First-principles data

| Compound | Symmetry | System | Method | E_strained − E_unstrained [meV per atom] | Average in-plane stress (σ_xx + σ_yy)/2 (tensile > 0) [GPa] |
|---|---|---|---|---|---|
| stannite CZTSe | - | ε_biax = -0.75% in the (100) plane | PET-OMat-S+D3(BJ) (machine-learned potential) | 0.520 | -0.482 |
| CdZnSSe | Pmm2 | +2% biaxial strain in the (010) plane | DFT (PBE) | 5.462 | 1.896 |